DFT results

Crystal & Space group & Functional & Volume [Å³/atom] \\
\hline
MnSb$_2$Ti & P$\bar{3}$m1 & r2SCAN & 21.8 \\